First-principles data

crystal  space group  case  method  remark  result
pristine NiSi(010) in the Pnma setting with b as the smallest lattice parameter  -  O atom (bonded to S, and to Si of the surface; one of 2 alike) of intact adsorbed SO2, θ = 0.89 nm⁻²  RPBE ΔSCF on r2SCAN+rVV10 geometries  its lab check passed, but had no case like this; the thin slab distorts; the surface is metastable, as it has a lower form  O 1s core-level binding energy (CLBE, Fermi-level reference, aligned to one measured peak) 531.55 eV
layered hexagonal (held flat) GaN with Sr on 4.17% of the cation sites and Ge on 4.17% of the cation sites  -  stress-free, one quasi-random Ga44Sr2Ge2N48 cell  PBEsol  the same calculation in HSE06 missed its lab check  calculated electronic band gap (counting any defect levels) 1.19 eV
Al  Fm-3m, #225  randomly placed I atoms on Al sites, defect-to-lattice-site ratio 5.8:100  LDA on PBEsol geometries  the lattice partly rebuilt itself on relaxing; a cell changed shape, which a film might not allow  electronic density of states at the Fermi energy, N(EF) 0.41 states/(eV atom)
In₁ on the siloxane-bridged α-quartz SiO₂(0001) surface  -  -  transition-state theory on PBEsol  the same calculation in r2SCAN+rVV10 missed its lab check on barriers; the prefactor is assumed, and may be tenfold off; only a scale, as the barrier is under 3 kT  site-to-site jump frequency per path along the easiest direction at 25 °C 6.8e+11 s⁻¹; site-to-site jump frequency per path along the easiest direction at 100 °C 1.3e+12 s⁻¹; site-to-site jump frequency per path along the easiest direction at 250 °C 3.1e+12 s⁻¹; site-to-site jump frequency per path along the easiest direction at 400 °C 5.3e+12 s⁻¹